1. Pt<sub>3</sub>Ga<sub>2</sub>Sn [P2<sub>1</sub>/m, No. 11]: r²SCAN electrons per atom (filled shells, Sn 5s) 1.4, band centre from the Fermi level (filled shells, Sn 5s) -7.77 eV, electrons per atom (filled shells, Sn 5p) 2.4, band centre from the Fermi level (filled shells, Sn 5p) -3.82 eV
2. V3W3Mo2 [Immm]: r²SCAN electrons per atom (filled shells, V 3d) 3.9, band centre from the Fermi level (filled shells, V 3d) -1.70 eV, electrons per atom (filled shells, W 5d) 5.0, band centre from the Fermi level (filled shells, W 5d) -2.31 eV, electrons per atom (filled shells, Mo 4d) 5.3, band centre from the Fermi level (filled shells, Mo 4d) -2.62 eV
3. Tl2SnAs2Se6 [P-3]: r2SCAN+rVV10 electrons per atom (filled shells, As 4s) 1.7, band centre from the valence band top (filled shells, As 4s) -10.74 eV, electrons per atom (filled shells, As 4p) 2.9, electrons per atom (filled shells, Se 4p) 4.4, band centre from the valence band top (filled shells, Se 4p) -2.33 eV
4. Tm [R-3m]: r²SCAN electrons per atom (filled shells, Tm 5d) 2.0, band centre from the Fermi level (filled shells, Tm 5d) -1.13 eV